First-principles data

We ran r2SCAN+rVV10 on monoclinic CuC2N2Te2 (space group C2/m) (remark: doubtful: it includes the strain energy of another functional's geometry) and found that its formation energy is 0.4 eV atom⁻¹.

We ran MACE-MPA-0 (machine-learned potential) on trigonal Hf2GeSiO8 (space group P3m1) and found that its mean atomic volume is 24 A^3/atom.

When monoclinic Ge2CO6 (space group C2) ((001) in-plane biaxial strain of -0.8%) is calculated with DFT (PBE), the calculated minimum direct band gap is 3.915 eV.

When trigonal RuNiCu (space group P3m1) is calculated with DFT (PBEsol), the mean density of states in a window of roughly ±0.2 eV centred on EF is 1.187 states/eV per atom and the average vF is 2.977 10⁵ m/s.

When orthorhombic BaH2 is calculated with DFT (PBEsol), the calculated Eg is 2.5 eV.

When WCr3O8 (space group Cmmm) is calculated with MACE-MPA-0 (machine-learned potential), the lowest optical-branch frequency at the BZ center (negative for an imaginary mode) is 116.6 cm^-1.

We ran r2SCAN meta-GGA on La2RuAlO6 (space group R-3) (-0.5% uniaxial strain along [0001]) and found that its magnetization M is 0.1 μB per atom.

We ran DFT (PBE) on TaSbO5 (space group Pm) and found that its static relative permittivity is 35.

When In3GaSbAs3 (space group R3m) is calculated with PET-OMat-S (machine-learned potential), the C44 is 22.55 GPa, the Hill-averaged Poisson ratio is 0.269, the empirically estimated Vickers hardness is 3.913 GPa, the longitudinal sound speed in the polycrystalline material is 3.927 km s⁻¹, the polycrystalline transverse sound velocity is 2.209 km s⁻¹ and the Debye temperature ΘD from the average sound velocity is 236.2 K.

When orthorhombic Ag3AuCu2Sn2 (space group Amm2) ((001) in-plane biaxial strain of -1.5%) is calculated with DFT (PBEsol), the mean density of states in a window of roughly ±0.2 eV centred on EF is 0.263 states/eV per atom and the direction-averaged in-plane stress σip (positive for tension) is -1.587 GPa.

When orthorhombic InHg3O2 (space group Pmma) is calculated with MACE-MPA-0 (machine-learned potential), the formation energy is -0.3 eV atom⁻¹.

We ran RPBE on Sc2InAlO6 (space group R3) and found that its mean atomic volume is 12 A^3/atom.

We ran DFT (PBE) on CdZnS2 (space group R3m) (-3% biaxial strain in the (0001) plane) and found that its mean atomic volume is 22 A^3/atom.

When rhombohedral CuGaCr2Se6 (space group R3) (+1% strain applied along the [0001] axis) is calculated with DFT (PBE), the mean density of states in a window of roughly ±0.2 eV centred on EF is 0.338 states/eV per atom, the spin polarisation of the electronic states near the Fermi level is 53.59 % and the largest on-site spin moment is 2.759 Bohr magnetons.

When orthorhombic GaAlAsSb (space group Pmm2) (-2% strain applied along the [100] axis) is calculated with DFT (PBE), the calculated Eg is 0.0 eV.

We ran DFT (PBE) on Sc2Fe4Al3B3 (space group Cmcm) and found that its lattice parameter a is 9.103 Å, its cell length b is 5.218 Å and its c is 12.50 Å.

When rhombohedral Ti3VWC5 (space group R3m) is calculated with GFN1-xTB (tight binding), the bulk modulus B0 is 273 GPa.

When monoclinic YNbO4 (space group P21) (under biaxial strain of -2.4% in the (100) plane, other dimensions fixed) is calculated with DFT (PBEsol), the average nearest-neighbor distance is 2.020 Å, the minimum first-shell coordination distance d_min of Nb is 1.968 Å and the largest Nb–ligand distance in the first coordination shell is 2.124 Å.

When trigonal ordered In0.5Ga0.5N (space group P3m1) ([0001]–[1-100] shear strain: +3.6%) is calculated with DFT (PBEsol), the average nearest-neighbor distance is 1.991 Å, the minimum first-shell coordination distance d_min of N is 1.923 Å and the largest N–ligand distance in the first coordination shell is 2.172 Å.

We ran Stillinger-Weber (force field) on rhombohedral CdHgSeTe (space group R3m) (P = 2 GPa) (remark: without LO-TO splitting) and found that its highest optical phonon frequency at Γ is 249 cm^-1.

When orthorhombic ordered Sn0.25Si0.75O2 (space group Cmmm) is calculated with B3LYP, the calculated minimum direct band gap is 5.699 eV.

We ran DFT (PBE) on Zn2SSe (space group P-4m2) and found that its mean atomic volume is 22 A^3/atom.

When tetragonal SrPbSn2O6 (space group P4/mmm) is calculated with MACE-MPA-0 (machine-learned potential), the C44 is 76.48 GPa, the Hill-averaged Poisson ratio is 0.256, the longitudinal sound speed in the polycrystalline material is 5.766 km s⁻¹, the polycrystalline transverse sound velocity is 3.300 km s⁻¹ and the Debye temperature ΘD from the average sound velocity is 454.1 K.

We ran CHGNet 0.3.0 (machine-learned potential) on L12 MgAg3 (space group Pm-3m) and found that its longitudinal sound speed in the polycrystalline material is 3.081 km s⁻¹, its polycrystalline transverse sound velocity is 1.310 km s⁻¹ and its Debye temperature ΘD from the average sound velocity is 167.8 K.

We ran SevenNet-l3i5 (machine-learned potential) on monoclinic Zn2NbAsO7 (space group C2/m) (remark: without LO-TO splitting) and found that its highest optical phonon frequency at Γ is 884 cm^-1.

When tetragonal Fe3CoNi2 (space group P4/mmm) is calculated with r2SCAN meta-GGA (remark: doubtful: it includes the strain energy of another functional's geometry), the formation energy is -0.1 eV atom⁻¹.

When tetragonal ordered CdSe0.5Te0.5 (space group P-4m2) is calculated with PET-OMAD-S (machine-learned potential), the arithmetic mean of the Voigt and Reuss shear moduli is 13.63 GPa, the VRH Young's modulus is 37.14 GPa, the C11 is 69.23 GPa, the C12 is 27.18 GPa, the C13 is 39.08 GPa and the C33 is 55.86 GPa.

We ran r2SCAN meta-GGA on MgSnO2 (space group P-6m2) (on the lattice of MgZnO2) and found that its calculated Eg is 0.0 eV.

When unstrained CoF3 (R-3c) is measured, the ordered moment is 4.4 μB (for Co, 4.2 K). We ran DFT (PBE) on CoF3 (space group R-3c) (+3.6% shear strain between [11-20] and [0001]) and found that its mean density of states in a window of roughly ±0.2 eV centred on EF is 0.863 states/eV per atom, its spin polarisation of the electronic states near the Fermi level is -57.65 %, its largest on-site spin moment is 1.859 Bohr magnetons, its elastic strain energy is 2.748 meV per atom and its shear stress τ is 2.045 GPa.

We ran MACE-MPA-0 (machine-learned potential) on rhombohedral Zn2HfSnO6 (space group R3) and found that its bulk modulus B0 is 131 GPa.

We ran rev-vdW-DF2 on monoclinic Nb2TiPdSi4 (space group Pm) and found that its formation energy is -0.5 eV atom⁻¹.

We ran PBE+D3(BJ) on rhombohedral Sb2Te3 (space group R-3m) (under biaxial strain of +2% in the (0001) plane, other dimensions fixed) and found that its average nearest-neighbor distance is 3.061 Å, its minimum first-shell coordination distance d_min of Sb is 3.031 Å and its largest Sb–ligand distance in the first coordination shell is 3.180 Å.